Relaxed structures from a DFT study of Pb on Ge's site at the perfect screw dislocation in Ge (Fd-3m)

They can include metastable forms and reference structures, such as a clean host or a free molecule. Learned potentials proposed many of the starting structures, and made any amorphous part.

The defect in the dipole's cell (Ge575Pb), relaxed in r2SCAN:
576
Lattice="21.2816 -19.7002 2.0054 20.7081 19.7002 -2.014 0 0 16.0607" pbc="T T T"
Ge 30.158 10.251 -1.004
Ge 27.828 9.477 -0.774
Ge 13.87 6.906 -0.659
Ge 13.882 9.363 -0.725
Ge 25.52 6.192 -0.561
Ge 16.196 10.207 -0.584
Ge 23.175 10.285 -0.567
Ge 25.487 13.587 -0.606
Ge 18.555 6.141 -0.488
Ge 20.869 6.984 -0.478
Ge 20.858 9.443 -0.523
Ge 16.19 12.667 -0.549
Ge 23.167 12.746 -0.514
Ge 18.505 13.507 -0.472
Ge 18.587 3.684 -0.342
Ge 18.479 15.964 -0.336
Ge 20.784 16.818 -0.314
Ge 20.72 19.272 -0.058
Ge 14.188 -0.469 0.05
Ge 16.442 0.395 -0.032
Ge 40.815 0.402 0.002
Ge 5.84 0.469 0.084
Ge 30.068 0.549 0.288
Ge 25.751 -3.664 0.411
Ge 14.11 -2.933 0.374
Ge 5.718 2.919 0.372
Ge 36.073 3.624 0.399
Ge 33.759 2.757 0.522
Ge 28.069 -2.817 0.557
Ge 8.05 3.67 0.629
Ge 11.819 -6.293 0.748
Ge 11.832 -3.874 0.669
Ge 8.049 6.149 0.732
Ge 30.465 -6.97 0.872
Ge 31.347 6.969 0.878
Ge 31.344 9.43 0.948
Ge 10.374 9.421 1.006
Ge 9.467 -6.988 1.084
Ge 10.364 6.954 1.091
Ge 32.779 -6.167 1.23
Ge 28.994 6.276 1.214
Ge 12.707 10.194 1.234
Ge 32.776 -3.688 1.333
Ge 28.985 3.856 1.293
Ge 26.673 10.287 1.287
Ge 26.673 12.755 1.348
Ge 7.064 -2.776 1.439
Ge 12.753 2.801 1.406
Ge 15.052 6.112 1.4
Ge 17.366 9.403 1.442
Ge 24.348 9.47 1.423
Ge 15.016 13.483 1.446
Ge 22.041 6.168 1.538
Ge 17.372 6.944 1.493
Ge 24.356 7.011 1.457
Ge 19.682 10.244 1.485
Ge 19.67 12.701 1.53
Ge 21.984 13.544 1.519
Ge 4.751 -3.645 1.563
Ge 35.109 -2.939 1.588
Ge 26.706 2.919 1.588
Ge 15.07 3.651 1.553
Ge 10.753 -0.566 1.674
Ge 19.76 2.86 1.702
Ge 22.067 3.709 1.677
Ge 21.951 16.001 1.664
Ge 34.985 -0.49 1.877
Ge 26.632 0.455 1.912
Ge 17.536 -0.439 2.033
Ge 24.374 -0.398 1.994
Ge 2.298 0.421 1.98
Ge 12.969 0.373 1.965
Ge 19.84 0.407 1.982
Ge 37.303 0.373 1.984
Ge 6.974 -0.341 2.115
Ge 20.042 -16.842 2.273
Ge 22.348 -15.988 2.297
Ge 22.234 -3.697 2.303
Ge 17.585 -2.892 2.27
Ge 24.54 -2.844 2.348
Ge 22.321 -13.528 2.434
Ge 19.95 -6.996 2.438
Ge 22.266 -6.155 2.449
Ge 15.282 -3.75 2.382
Ge 37.256 2.822 2.355
Ge 4.546 3.738 2.386
Ge 17.654 -12.765 2.474
Ge 24.636 -12.685 2.512
Ge 17.641 -10.303 2.526
Ge 24.636 -10.224 2.548
Ge 19.961 -9.459 2.463
Ge 15.293 -6.208 2.521
Ge 15.333 -13.608 2.568
Ge 26.958 -6.922 2.621
Ge 10.623 -2.891 2.615
Ge 12.965 -9.496 2.728
Ge 26.956 -9.38 2.686
Ge 12.982 -7.045 2.74
Ge 29.311 -3.653 2.694
Ge 32.545 3.638 2.659
Ge 29.296 -6.127 2.815
Ge 9.201 3.008 2.764
Ge 32.542 6.107 2.803
Ge 30.097 0.593 2.929
Ge 9.103 0.598 3.048
Ge 30.17 10.265 3.017
Ge 33.985 -7.053 3.234
Ge 8.296 -6.131 3.164
Ge 30.195 3.002 3.214
Ge 11.551 6.116 3.171
Ge 8.314 -3.656 3.284
Ge 11.553 3.645 3.316
Ge 27.843 7.018 3.287
Ge 13.868 9.401 3.299
Ge 27.841 9.478 3.273
Ge 31.621 -2.892 3.362
Ge 13.874 6.936 3.365
Ge 16.193 10.215 3.433
Ge 23.172 10.276 3.447
Ge 25.484 13.574 3.396
Ge 18.547 6.132 3.525
Ge 25.522 6.2 3.462
Ge 20.863 6.976 3.534
Ge 20.855 9.435 3.49
Ge 16.183 12.673 3.467
Ge 23.165 12.735 3.497
Ge 18.498 13.515 3.546
Ge 36.283 -3.76 3.591
Ge 3.547 -2.842 3.632
Ge 16.262 2.822 3.619
Ge 25.54 3.743 3.59
Ge 38.59 -2.916 3.694
Ge 23.236 2.894 3.708
Ge 18.575 3.672 3.67
Ge 18.472 15.974 3.684
Ge 20.777 16.823 3.708
Ge 38.535 -0.46 3.934
Ge 27.969 -0.343 3.863
Ge 3.381 -0.399 3.984
Ge 21.004 -0.418 4.021
Ge 16.307 0.376 3.99
Ge 23.287 0.441 3.99
Ge 33.966 0.369 4.013
Ge 40.837 0.394 3.987
Ge 20.695 19.276 3.988
Ge 13.988 -0.487 4.099
Ge 5.638 0.457 4.066
Ge 23.532 -16.832 4.263
Ge 18.863 -16.032 4.317
Ge 18.753 -3.705 4.29
Ge 21.068 -2.873 4.278
Ge 31.75 -0.568 4.302
Ge 18.774 -6.154 4.421
Ge 25.743 -3.64 4.423
Ge 14.11 -2.935 4.388
Ge 5.714 2.92 4.39
Ge 36.066 3.642 4.428
Ge 18.831 -13.571 4.459
Ge 25.81 -13.503 4.521
Ge 21.146 -12.724 4.453
Ge 21.138 -10.258 4.455
Ge 16.442 -9.488 4.535
Ge 23.46 -9.413 4.539
Ge 16.468 -7.026 4.514
Ge 23.455 -6.951 4.481
Ge 28.06 -2.777 4.541
Ge 14.161 -12.79 4.624
Ge 25.776 -6.108 4.582
Ge 11.778 -3.687 4.644
Ge 33.748 2.798 4.571
Ge 28.133 -12.687 4.694
Ge 14.137 -10.333 4.682
Ge 28.157 -10.23 4.696
Ge 11.777 -6.167 4.749
Ge 7.992 3.86 4.686
Ge 8.004 6.28 4.764
Ge 30.471 -6.985 4.892
Ge 31.356 6.95 4.881
Ge 30.478 -9.445 4.959
Ge 10.372 9.43 5.027
Ge 31.351 9.417 4.96
Ge 9.464 -6.968 5.11
Ge 10.359 6.969 5.1
Ge 32.825 -6.298 5.228
Ge 29.041 6.149 5.243
Ge 32.83 -3.879 5.306
Ge 29.044 3.67 5.348
Ge 12.699 10.213 5.283
Ge 26.657 10.312 5.299
Ge 7.075 -2.818 5.42
Ge 15.05 6.093 5.412
Ge 24.343 9.47 5.44
Ge 26.657 12.768 5.367
Ge 12.763 2.762 5.453
Ge 17.371 6.937 5.509
Ge 24.347 7.011 5.474
Ge 17.365 9.399 5.456
Ge 19.683 10.241 5.498
Ge 19.674 12.701 5.541
Ge 15.017 13.484 5.472
Ge 21.991 13.547 5.53
Ge 4.757 -3.666 5.564
Ge 35.108 -2.946 5.6
Ge 26.71 2.922 5.604
Ge 15.079 3.627 5.571
Ge 22.033 6.171 5.552
Ge 9.072 0.551 5.689
Ge 19.753 2.86 5.713
Ge 22.059 3.713 5.689
Ge 21.962 16.007 5.674
Ge 35.18 -0.487 5.925
Ge 26.834 0.475 5.892
Ge 17.533 -0.452 6.003
Ge 6.857 -0.389 5.979
Ge 24.514 -0.387 6.002
Ge 19.817 0.404 5.97
Ge 37.437 0.358 6.005
Ge 12.853 0.327 6.129
Ge 2.29 0.428 6.057
Ge 20.046 -16.854 6.282
Ge 22.365 -16.032 6.288
Ge 22.248 -3.686 6.323
Ge 17.584 -2.906 6.284
Ge 22.343 -13.583 6.422
Ge 19.88 -9.389 6.358
Ge 19.942 -6.95 6.431
Ge 15.28 -3.758 6.401
Ge 24.561 -2.832 6.374
Ge 37.262 2.796 6.361
Ge 4.542 3.736 6.401
Ge 17.66 -12.757 6.492
Ge 24.645 -12.694 6.529
Ge 17.609 -10.292 6.52
Ge 24.681 -10.23 6.539
Ge 15.296 -6.216 6.528
Ge 22.279 -6.148 6.465
Ge 15.339 -13.595 6.596
Ge 26.957 -6.948 6.629
Ge 9.202 2.874 6.631
Ge 12.972 -9.497 6.719
Ge 26.996 -9.416 6.676
Ge 12.975 -7.036 6.705
Ge 29.273 -3.658 6.678
Ge 32.51 3.64 6.709
Ge 29.279 -6.129 6.822
Ge 10.626 -3.021 6.778
Ge 32.524 6.114 6.829
Ge 31.72 -0.613 6.944
Ge 30.169 10.25 7.026
Ge 10.725 -0.611 7.063
Ge 8.277 -6.127 7.189
Ge 31.625 -3.023 7.228
Ge 11.53 6.11 7.178
Ge 33.978 -7.03 7.302
Ge 8.276 -3.658 7.332
Ge 11.512 3.637 7.299
Ge 27.834 7.027 7.25
Ge 13.875 9.364 7.307
Ge 27.836 9.478 7.256
Ge 30.201 2.88 7.378
Ge 13.868 6.906 7.372
Ge 16.191 10.206 7.448
Ge 25.488 13.586 7.424
Ge 18.554 6.139 7.543
Ge 25.522 6.194 7.469
Ge 20.858 9.442 7.508
Ge 23.175 10.284 7.464
Ge 16.189 12.667 7.482
Ge 23.167 12.745 7.516
Ge 36.279 -3.76 7.604
Ge 3.569 -2.847 7.638
Ge 16.281 2.83 7.645
Ge 25.535 3.737 7.609
Ge 20.869 6.982 7.553
Ge 18.504 13.506 7.559
Ge 38.584 -2.914 7.721
Ge 23.228 2.892 7.714
Ge 18.587 3.682 7.689
Ge 18.478 15.964 7.696
Ge 20.784 16.817 7.718
Ge 33.849 0.321 7.876
Ge 38.531 -0.462 8.004
Ge 3.523 -0.4 8.008
Ge 20.98 -0.421 8.01
Ge 27.858 -0.376 8.026
Ge 16.446 0.384 7.999
Ge 23.281 0.436 7.956
Ge 40.814 0.397 8.034
Ge 20.72 19.271 7.976
Ge 14.189 -0.472 8.08
Ge 5.839 0.469 8.116
Ge 23.518 -16.816 8.303
Ge 18.852 -16.056 8.327
Ge 18.754 -3.723 8.316
Ge 21.061 -2.875 8.291
Ge 30.073 0.557 8.318
Ge 25.768 -3.639 8.442
Ge 14.114 -2.936 8.404
Ge 5.716 2.918 8.405
Ge 36.07 3.621 8.43
Ge 18.814 -13.609 8.472
Ge 25.816 -13.505 8.546
Ge 21.156 -12.905 8.454
Pb 21.151 -10.259 8.507
Ge 16.46 -7.025 8.535
Ge 23.486 -6.919 8.502
Ge 18.775 -6.184 8.456
Ge 14.149 -12.775 8.644
Ge 16.469 -9.484 8.569
Ge 23.642 -9.355 8.559
Ge 25.798 -6.092 8.596
Ge 28.083 -2.8 8.589
Ge 33.757 2.756 8.554
Ge 14.143 -10.306 8.705
Ge 11.835 -3.876 8.698
Ge 8.048 3.67 8.66
Ge 28.128 -12.664 8.764
Ge 28.136 -10.209 8.756
Ge 11.824 -6.296 8.777
Ge 8.049 6.15 8.764
Ge 30.466 -6.969 8.902
Ge 31.349 6.97 8.908
Ge 30.472 -9.437 8.982
Ge 10.367 9.422 9.042
Ge 31.354 9.431 8.981
Ge 9.471 -6.989 9.114
Ge 10.363 6.954 9.122
Ge 28.996 6.278 9.245
Ge 32.78 -6.166 9.26
Ge 28.987 3.859 9.324
Ge 12.702 10.196 9.267
Ge 26.675 10.286 9.315
Ge 32.777 -3.686 9.363
Ge 12.753 2.8 9.435
Ge 15.051 6.11 9.429
Ge 26.675 12.753 9.377
Ge 7.064 -2.777 9.47
Ge 17.372 6.943 9.523
Ge 24.357 7.011 9.487
Ge 17.364 9.402 9.472
Ge 24.349 9.47 9.453
Ge 19.68 10.243 9.515
Ge 15.016 13.485 9.477
Ge 21.983 13.543 9.549
Ge 4.751 -3.647 9.594
Ge 35.11 -2.938 9.618
Ge 26.707 2.921 9.619
Ge 15.071 3.648 9.581
Ge 22.042 6.167 9.568
Ge 19.67 12.7 9.56
Ge 10.754 -0.567 9.704
Ge 19.761 2.858 9.732
Ge 22.067 3.708 9.708
Ge 21.951 15.999 9.695
Ge 34.986 -0.489 9.907
Ge 26.633 0.458 9.942
Ge 24.375 -0.396 10.025
Ge 2.298 0.419 10.025
Ge 12.97 0.372 9.994
Ge 19.841 0.404 10.013
Ge 37.304 0.373 10.015
Ge 17.539 -0.449 10.067
Ge 6.975 -0.342 10.146
Ge 20.041 -16.848 10.305
Ge 22.358 -16.019 10.345
Ge 22.235 -3.699 10.335
Ge 17.591 -2.905 10.31
Ge 15.285 -3.752 10.414
Ge 24.542 -2.842 10.379
Ge 37.256 2.822 10.386
Ge 4.547 3.736 10.42
Ge 22.334 -13.57 10.483
Ge 17.655 -12.768 10.51
Ge 24.64 -12.687 10.538
Ge 19.936 -6.964 10.498
Ge 22.269 -6.158 10.484
Ge 15.333 -13.609 10.599
Ge 17.599 -10.303 10.587
Ge 24.687 -10.222 10.603
Ge 15.297 -6.21 10.556
Ge 10.624 -2.893 10.644
Ge 19.873 -9.402 10.659
Ge 26.991 -9.377 10.737
Ge 26.966 -6.917 10.655
Ge 29.317 -3.648 10.726
Ge 32.545 3.639 10.692
Ge 12.98 -9.497 10.766
Ge 12.985 -7.046 10.773
Ge 29.302 -6.122 10.848
Ge 9.201 3.007 10.794
Ge 32.541 6.108 10.835
Ge 30.098 0.595 10.961
Ge 30.17 10.265 11.047
Ge 9.104 0.597 11.078
Ge 8.298 -6.132 11.193
Ge 30.194 3.004 11.246
Ge 11.551 6.116 11.201
Ge 33.984 -7.051 11.266
Ge 8.315 -3.657 11.313
Ge 11.553 3.645 11.346
Ge 27.843 7.018 11.317
Ge 13.868 9.401 11.329
Ge 27.841 9.478 11.303
Ge 31.625 -2.888 11.394
Ge 13.874 6.936 11.394
Ge 25.485 13.57 11.426
Ge 25.521 6.2 11.492
Ge 20.854 9.434 11.519
Ge 16.193 10.215 11.463
Ge 23.171 10.275 11.476
Ge 16.183 12.674 11.497
Ge 23.165 12.734 11.527
Ge 36.284 -3.757 11.622
Ge 16.262 2.821 11.648
Ge 25.54 3.743 11.621
Ge 18.547 6.131 11.555
Ge 20.863 6.975 11.563
Ge 18.498 13.516 11.576
Ge 38.591 -2.913 11.725
Ge 3.548 -2.848 11.665
Ge 23.236 2.894 11.739
Ge 18.575 3.671 11.699
Ge 18.472 15.976 11.715
Ge 20.778 16.824 11.738
Ge 27.969 -0.342 11.894
Ge 38.537 -0.455 11.966
Ge 3.384 -0.407 12.021
Ge 16.307 0.376 12.019
Ge 23.287 0.441 12.022
Ge 33.968 0.372 12.043
Ge 40.839 0.4 12.02
Ge 20.696 19.278 12.018
Ge 13.988 -0.487 12.13
Ge 21.004 -0.418 12.053
Ge 5.638 0.456 12.098
Ge 23.532 -16.834 12.32
Ge 18.863 -16.031 12.348
Ge 18.754 -3.705 12.346
Ge 21.068 -2.873 12.311
Ge 31.753 -0.565 12.334
Ge 14.11 -2.935 12.419
Ge 5.715 2.92 12.423
Ge 18.831 -13.57 12.495
Ge 21.147 -12.723 12.48
Ge 23.455 -6.951 12.518
Ge 18.775 -6.155 12.49
Ge 25.744 -3.64 12.453
Ge 36.067 3.645 12.459
Ge 25.809 -13.504 12.551
Ge 21.137 -10.258 12.564
Ge 16.442 -9.487 12.603
Ge 23.461 -9.412 12.567
Ge 16.468 -7.024 12.553
Ge 25.777 -6.107 12.613
Ge 28.061 -2.777 12.571
Ge 33.749 2.8 12.602
Ge 14.161 -12.788 12.657
Ge 28.132 -12.688 12.728
Ge 14.137 -10.332 12.736
Ge 11.777 -3.687 12.675
Ge 7.994 3.858 12.718
Ge 28.156 -10.23 12.754
Ge 11.778 -6.167 12.78
Ge 8.004 6.278 12.796
Ge 30.473 -6.984 12.926
Ge 31.352 6.95 12.913
Ge 30.477 -9.446 13.005
Ge 31.342 9.417 12.996
Ge 9.464 -6.969 13.141
Ge 10.359 6.968 13.132
Ge 10.376 9.429 13.063
Ge 32.827 -6.295 13.261
Ge 32.834 -3.875 13.338
Ge 29.039 6.148 13.274
Ge 12.702 10.213 13.316
Ge 26.655 10.312 13.329
Ge 7.075 -2.819 13.45
Ge 29.042 3.669 13.379
Ge 15.051 6.094 13.441
Ge 26.657 12.766 13.398
Ge 12.764 2.762 13.482
Ge 17.371 6.938 13.538
Ge 24.347 7.011 13.504
Ge 17.367 9.4 13.485
Ge 24.341 9.47 13.469
Ge 19.685 10.241 13.527
Ge 15.018 13.486 13.502
Ge 4.76 -3.672 13.594
Ge 35.113 -2.938 13.632
Ge 26.709 2.92 13.635
Ge 15.079 3.628 13.599
Ge 22.033 6.172 13.582
Ge 19.675 12.702 13.57
Ge 21.991 13.547 13.56
Ge 9.073 0.55 13.718
Ge 19.752 2.861 13.743
Ge 22.058 3.714 13.719
Ge 21.963 16.007 13.703
Ge 26.832 0.471 13.923
Ge 35.187 -0.475 13.956
Ge 6.859 -0.391 14.01
Ge 17.53 -0.442 14.036
Ge 24.513 -0.389 14.034
Ge 19.817 0.407 14.001
Ge 37.445 0.376 14.037
Ge 2.29 0.432 14.087
Ge 12.852 0.328 14.158
Ge 20.049 -16.846 14.314
Ge 22.355 -15.999 14.338
Ge 17.578 -2.892 14.323
Ge 15.277 -3.755 14.434
Ge 22.245 -3.687 14.354
Ge 24.559 -2.836 14.405
Ge 37.279 2.82 14.39
Ge 4.542 3.739 14.431
Ge 22.328 -13.537 14.475
Ge 17.656 -12.754 14.527
Ge 19.956 -6.989 14.492
Ge 22.274 -6.147 14.5
Ge 15.337 -13.594 14.627
Ge 24.642 -12.692 14.555
Ge 17.645 -10.293 14.579
Ge 24.635 -10.232 14.589
Ge 19.965 -9.45 14.555
Ge 15.293 -6.213 14.563
Ge 26.963 -9.417 14.725
Ge 12.972 -7.034 14.738
Ge 26.953 -6.951 14.66
Ge 29.271 -3.661 14.708
Ge 9.204 2.873 14.661
Ge 32.507 3.637 14.739
Ge 12.959 -9.495 14.758
Ge 10.625 -3.02 14.808
Ge 29.276 -6.132 14.853
Ge 32.521 6.112 14.86
Ge 31.72 -0.614 14.975
Ge 10.725 -0.612 15.093
Ge 8.275 -6.127 15.219
Ge 11.532 6.109 15.209
Ge 33.98 -7.03 15.334
Ge 31.623 -3.024 15.26
Ge 11.514 3.636 15.329
Ge 27.832 7.026 15.281
Ge 8.275 -3.658 15.363
Ge 30.197 2.874 15.408
Ge 36.281 -3.758 15.635
Ge 25.534 3.736 15.639
Ge 3.57 -2.849 15.664
Ge 16.279 2.837 15.675
Ge 23.227 2.892 15.744
Ge 38.585 -2.91 15.751
Ge 33.85 0.322 15.907
Ge 38.532 -0.457 16.034
Ge 3.525 -0.403 16.032
Ge 20.979 -0.419 16.04
Ge 23.28 0.435 15.986
Ge 27.851 -0.389 16.058
Ge 23.517 -16.809 16.333
Ge 18.751 -3.718 16.345
Ge 21.059 -2.873 16.321
Ge 18.875 -16.022 16.358
Ge 18.841 -13.564 16.503
Ge 21.155 -12.722 16.492
Ge 21.144 -10.262 16.538
Ge 23.451 -6.96 16.531
Ge 18.776 -6.179 16.485
Ge 25.811 -13.502 16.576
Ge 16.465 -9.488 16.6
Ge 23.462 -9.42 16.582
Ge 16.461 -7.027 16.566
Ge 25.772 -6.126 16.625
Ge 14.145 -12.775 16.675
Ge 14.137 -10.306 16.737
Ge 28.124 -12.665 16.793
Ge 28.13 -10.211 16.786
Ge 30.468 -9.438 17.013
